compound	space group	theory	remark	enthalpy of mixing ΔH_mix from the Imma end members Mg₃SiO and Mg₃SiS [meV/atom]
Mg₆Si₂SO	C2/m	MACE-MPA-0 (machine-learned potential)	doubtful: the cell and its end members may not have kept one structure	43.72